Simulation summary

| Compound | Symmetry | Case | Functional | Remark | Result |
|---|---|---|---|---|---|
| COTe | R3m | ε_[11-20] = +2%, uniaxial | HSE06+D3 | doubtful | direction-averaged hole mass mh (harmonic mean) 1.776 m_0 |
| FeN3O3Br | P63mc | at 2 GPa | MGGAC | doubtful | direction-averaged hole mass mh (harmonic mean) 3.057 m_0 |
| WTeO6 | Cmmm | -1.6% biaxial strain in the (100) plane | PBEsol | doubtful | direction-averaged hole mass mh (harmonic mean) 1.676 m_0 |
| MgHg2Zn3Te6 | Pmm2 | - | HLE17 | - | direction-averaged hole mass mh (harmonic mean) 0.282 m_0 |
| CdZnAsH | R-3m | - | r2SCAN | - | direction-averaged hole mass mh (harmonic mean) 1.184 m_0 |
| Mg2SnSiN4 | I-42m | external pressure of 3 GPa | TPSS | - | direction-averaged hole mass mh (harmonic mean) 1.350 m_0 |
| Ra4SrTe5 | R-3m | on the lattice of Ba4SrTe5 | r2SCAN | - | direction-averaged hole mass mh (harmonic mean) 0.495 m_0 |
| LaSc3O6 | Imm2 | +1% (010) biaxial strain | r2SCAN | - | direction-averaged hole mass mh (harmonic mean) 1.151 m_0; strain energy 2.411 meV/atom; mean in-plane stress σ∥ (positive = tensile) 3.311 GPa |
| monoclinic aluminum niobate | - | ε_[010] = -1.6%, uniaxial | AM05 | - | direction-averaged hole mass mh (harmonic mean) 2.761 m_0 |
| Ba2Lu2O5 | Ima2 | -0.75% biaxial strain in the (100) plane | PBEsol | doubtful | direction-averaged hole mass mh (harmonic mean) 0.854 m_0 |
| KClF6 | R-3m | (11-20) plane strained biaxially by +1.6%, remaining dimensions unchanged | r2SCAN | doubtful | direction-averaged hole mass mh (harmonic mean) 4.239 m_0 |
| cesium arsenate | Imm2 | - | PBEsol | doubtful | direction-averaged hole mass mh (harmonic mean) 4.140 m_0 |